Calculations on As2FeGaO6 [R3] (on the lattice of Sb2FeGaO6) with PBEsol yield a mean nearest-neighbour distance of 1.856 angstrom and an average nearest-neighbor distance at the 3-coordinate As site of 1.843 angstrom.

Calculations on BrNNi2 [P3m1] with r2SCAN (remark: doubtful: it includes the strain energy of another functional's geometry) yield a formation energy per atom of 0.2 eV atom⁻¹.

With PBEsol, we obtain for ordered Ba0.25Ca0.75O [C2/m] ((010) in-plane biaxial strain of -0.75%) a maximum first-shell bond length around barium of 2.637 angstrom and a strain component in the direction normal to (010) of 0.495 %.

Calculations on HfWN2 [P-6m2] with LAK yield a N(E) within ~0.2 eV of EF of 0.087 states/eV per atom.

With PBE, we obtain for a nanosheet of ordered W0.5Mo0.5Te2 (isotropic in-plane strain of +2%) a work function φ of 4.5 eV.

With PBE, we obtain for Co2FeMoP2 [P-62m] (+1% uniaxial deformation along [0001]) a cell parameter a of 5.753 angstrom, a lattice constant c of 7.292 angstrom, a density of 7.905 g cm⁻³, a mean nearest-neighbour distance of 2.242 angstrom, a distance from phosphorus to the closest atom in its first coordination shell of 2.173 angstrom and a maximum first-shell bond length around phosphorus of 2.596 angstrom.

With PBEsol, we obtain for Co2Cu4Pt [R3m] ((0001) in-plane biaxial strain of -2.4%) a N(E) within ~0.2 eV of EF of 0.750 states/eV per atom, a spin polarisation in the vicinity of the Fermi level of -56.02 %, a largest atomic spin magnetic moment of 1.702 Bohr magnetons, an E(ε) − E(0) of 19.18 meV atom⁻¹ and a mean in-plane stress σ∥ (positive = tensile) of -11.14 GPa.

Calculations on GaLuSn [Imma] (external pressure of 3 GPa) with PBEsol+D3(BJ) yield a N(E) within ~0.2 eV of EF of 0.458 states/eV per atom.